DFT results

orthorhombic Pt₂Ti₃Zn (space group Pmma), vanadium-for-Ti substitution (next to 4 Pt, 4 Ti and 4 Zn), 1 in 12 by DFT-r2SCAN (remark: doubtful) => M_tot per cell 8.787 μB
monoclinic O₂Si (space group C2/m), C-for-O substitution (site 8 of 8), 1 in 24 by SCAN+rVV10 => M_tot per cell 2 μB, maximum atom-resolved spin moment 0.875 μB
orthorhombic AgAlO₂, vanadium-for-Ag substitution, 1 in 8 by DFT-PBEsol (remark: doubtful: the moment doesn't fit the electron count, so bands are partly filled on this k-mesh) => M_tot per cell 2.889 μB, maximum atom-resolved spin moment 2.115 μB
orthorhombic O₂V (space group Imma) by DFT-HSE06 => M_tot per cell 8 μB, maximum atom-resolved spin moment 0.897 μB
beta-FeLiO₄P, Cr-for-Fe substitution, 1 in 4 by WC (remark: doubtful: the moment doesn't fit the electron count, so bands are partly filled on this k-mesh) => M_tot per cell 15.66 μB, maximum atom-resolved spin moment 3.607 μB
SeS (space group P212121), P substituting for S (site 2 of 2), 1 in 16 by rVV10 => M_tot per cell 1 μB, maximum atom-resolved spin moment 0.225 μB
HfZr3S6Se2 (space group P1), neutral S vacancy (site 3 of 6), 24-atom cell by vdW-DF-C09 (remark: doubtful: the moment doesn't fit the electron count, so bands are partly filled on this k-mesh) => M_tot per cell 1.669 μB, maximum atom-resolved spin moment 0.468 μB
cubic CdF₆MgRb₂ (space group Fm3̄m), neutral F self-interstitial, 30-atom cell by r2SCAN+D4 => M_tot per cell 1 μB, maximum atom-resolved spin moment 0.477 μB
RbKAuP (space group Amm2), Sn substituting for P (4-fold site), 1 in 8 by DFT-PBEsol => M_tot per cell 0.988 μB, maximum atom-resolved spin moment 0.127 μB
tetragonal InO₄P (space group I4₁/amd), Pb-for-In substitution, 1 in 8 by Hartree-Fock => M_tot per cell 1 μB, maximum atom-resolved spin moment 0.437 μB
tetragonal F₁₃KSb₄ (space group I4̄), neutral Sb monovacancy, 36-atom cell by DFT-r2SCAN => M_tot per cell 1 μB, maximum atom-resolved spin moment 0.174 μB
rhombohedral Ba₃NiO₄ (space group R3̄c), La-for-Ba substitution, 1 in 12 by r2SCAN+rVV10 => M_tot per cell 7 μB, maximum atom-resolved spin moment 1.390 μB
MgMn2P2O8F2 (space group P-1), Sn substituting for P, 1 in 4 by DFT (LDA) => M_tot per cell 1 μB, maximum atom-resolved spin moment 3.533 μB
orthorhombic As₄Cd₂Ge (space group Pnma), Mn-for-Ge substitution, 1 in 4 by AM05 (remark: doubtful: the moment doesn't fit the electron count, so bands are partly filled on this k-mesh) => M_tot per cell 3.46 μB, maximum atom-resolved spin moment 3.471 μB
hexagonal GaSe (space group P6̄m2), Ir-for-Se substitution (site 2 of 2), 25% Ir by rev-vdW-DF2 (remark: doubtful: the moment doesn't fit the electron count, so bands are partly filled on this k-mesh) => M_tot per cell 0.503 μB, maximum atom-resolved spin moment 0.450 μB
triclinic Br₂Se₂Zr (space group P1̄), neutral Br self-interstitial, 30-atom cell by DFT (LDA) (remark: doubtful: the moment doesn't fit the electron count, so bands are partly filled on this k-mesh) => M_tot per cell 0.667 μB, maximum atom-resolved spin moment 0.129 μB
SnB2TiO6 (space group R-3), Ta substituting for Ti, 1 in 4 by AM05 => M_tot per cell 1 μB, maximum atom-resolved spin moment 0.434 μB
orthorhombic Mo₃S₄Se₄W (space group Pmm2), neutral Mo antisite on the Se site (next to 3 Mo), 24-atom cell by r2SCAN+rVV10 => M_tot per cell 2 μB, maximum atom-resolved spin moment 1.953 μB
rhombohedral N₃Na (space group R3̄m), C-for-N substitution (4-fold site), 1 in 39 by DFT-r2SCAN => M_tot per cell 1 μB, maximum atom-resolved spin moment 0.277 μB
trigonal BiNa₃ (space group P3̄c1), Ge-for-Bi substitution, 1 in 6 by DFT-r2SCAN => M_tot per cell 1 μB
orthorhombic MnN₃Sr₃ (space group Cmcm), neutral N self-interstitial, 28-atom cell by TASK => M_tot per cell 1 μB, maximum atom-resolved spin moment 2.138 μB
trigonal C₂N₃Nb₄V (space group P3m1), Co-for-vanadium substitution, 1 in 4 by r2SCAN+rVV10 (remark: doubtful) => M_tot per cell 1.017 μB
orthorhombic O₄SnSr₂ (space group Cmce), Cd-for-Sn substitution, 1 in 4 by vdW-DF-C09 => M_tot per cell 1.976 μB, maximum atom-resolved spin moment 0.309 μB
AcBr2I (space group Cmcm), neutral Br vacancy, 24-atom cell by SCAN => M_tot per cell 1 μB, maximum atom-resolved spin moment 0.100 μB